First-principles data

1. Ta2NbPO2 (space group Pm): DFT (PBEsol) calculated bandgap 0.0 eV